A Si–vacancy defect pair (Si_Hf–V_O) in monoclinic HfO₂ [P2₁/c, No. 14] (charge -1, spin 1/2, on the O site with 3 Hf at a mean 2.08 Å, about C1 symmetry, nucleus: Hf with 7 O at 2.03 to 2.25 Å, 3.41 Å from the atom with the most spin) was studied in PBEsol on HSE06 geometries (remark: the isotropic part lacks core polarization), where its isotropic ¹⁷⁷Hf hyperfine coupling a equals 18.5 MHz and its axial ¹⁷⁷Hf hyperfine coupling b (A∥ = a + 2b) equals 0.90 MHz.